Q: What does a symmetry test for polarity (on r2SCAN's structure) give for BiMg₂O₄ [Fd3̄m]?
A: The theoretical polarization switching field is 0 MV/cm.